DFT results

crystal & case & method & remark & change in adsorption energy from the clean surface (positive if weaker) [eV] \\
\hline
CHOH adsorbed on a (10-15) ruthenium surface already carrying 1.8 acetylacetonate groups per square nanometer & 1.69 nm² cell, acac: acetylacetonate & RPBE//rev-vdW-DF2 & the same calculation in rev-vdW-DF2 missed its lab check on clean surfaces; the clean surface's cell may differ in width & 0.06 \\
Co(acac)3 adsorbed on Co/Si-terminated CoSi(100) precovered with 1.3 acac per nm² & 1.56 nm² cell, acac: acetylacetonate & RPBE//rev-vdW-DF2 & the same calculation in rev-vdW-DF2 missed its lab check on clean surfaces; it binds differently on the clean surface & -0.38 \\
CH$_{2}$OH(ads) on Rh(111) precovered with cyclopentadienyl (Cp) groups at 1.9 per nm² & supercell area of 1.57 nm² & r²SCAN+rVV10//rev-vdW-DF2 & the same calculation in rev-vdW-DF2 missed its lab check on clean surfaces; the slab's lower magnetic state isn't used; the clean surface's cell may differ in width & 0.14 \\
MoO$_{2}$Br$_{2}$ on Si-precovered Mo(321) (5.4 Si/nm²) & supercell area of 1.11 nm² & rev-vdW-DF2 & this method missed its lab check on clean surfaces; it may split as it lands; an adsorbed state may be short-lived & 2.41 \\
Ir(PF$_{3}$)$_{4}$ on P-precovered Ir(111) (5.0 P/nm²) & supercell area of 1.61 nm² & rev-vdW-DF2 & this method missed its lab check on clean surfaces; an adsorbed state may be short-lived; the clean surface was searched harder than the layer & 0.67 \\
SiH3CH3 adsorbed on Si-terminated Mo3Si(110) precovered with 11.1 C per nm² & 1.35 nm² cell & rev-vdW-DF2 & this method missed its lab check on clean surfaces; the surface itself rearranges; the layer rearranges into a lower form than its reference; an adsorbed state may be short-lived; it may split as it lands; the layer has a lower arrangement that the search missed; may include a further rebuilding of the surface; it binds differently on the clean surface & 1.02 \\
SiHI$_{2}$/Si-terminated TaSi$_{2}$(10-12) with an I precoverage of 6.5 nm⁻² & supercell area of 1.53 nm² & RPBE//rev-vdW-DF2 & the same calculation in rev-vdW-DF2 missed its lab check on clean surfaces; the surface itself rearranges; the layer rearranges into a higher form than its reference, and a lower one may exist; an adsorbed state may be short-lived; the search may have missed a lower arrangement of the layer & 2.09 \\
SiHI$_{3}$ adsorbate on delta-Ni$_{2}$Si(100) indexed with b < a < c, Ni termination, precovered with Si at 15.3 nm⁻² & supercell area of 1.05 nm² & rev-vdW-DF2 & this method missed its lab check on clean surfaces; an adsorbed state may be short-lived; it may split as it lands; the clean surface was searched harder than the layer; it binds differently on the clean surface & 1.66 \\
AlH(CH3) adsorbed on Al-terminated θ-CuAl2(001) precovered with 3.8 (Cp) per nm² & 1.83 nm² cell & rev-vdW-DF2 & this method missed its lab check on clean surfaces; the surface itself rearranges; an adsorbed state may be short-lived; the search may have missed a lower arrangement of the layer; the clean surface's cell may differ in width & 1.13 \\
HCl adsorbed on Ru/Si-terminated CsCl-type RuSi(110) precovered with 7.2 Cl per nm² & supercell area of 0.97 nm² & rev-vdW-DF2 & this method missed its lab check on clean surfaces; an adsorbed state may be short-lived; it binds differently on the clean surface & -0.13 \\
atomic H adsorbed on Ni/Si-terminated NiSi(111) precovered with 1.3 iPr-amd per nm² & 1.54 nm² cell, iPr-amd: N,N'-diisopropylacetamidinate & r²SCAN+rVV10//rev-vdW-DF2 & the same calculation in rev-vdW-DF2 missed its lab check on clean surfaces; the clean surface's cell may differ in width & 0.03 \\